Simulation summary

* LaPt2Zn2 (I4/mmm), (100) surface, 8.0 Å film: hybrid DFT (HSE06) computed band gap 0.00 eV
* V3W3Mo (P-1), (100) surface, 9.2 Å film: hybrid DFT (HSE06) computed band gap 0.00 eV
* NbPt4Pd2 (C2/m): hybrid DFT (HSE06) computed band gap 0.00 eV
* Ta5Mo3 (C2/m), (010) surface, 4.8 Å film: DFT-PBEsol computed band gap 0.00 eV
* MgCdTeS (Cm): vdW-DF-cx computed band gap 1.33 eV
* Cu3O5Sr2 (#65): HISS computed band gap 0.00 eV
* Ir2NiO6(101) surface (#136), 8.0 Å thick: BEEF-vdW computed band gap 0.00 eV
* Mo2S12Y5 (#12): PBEsol+DMFT computed band gap 0.00 eV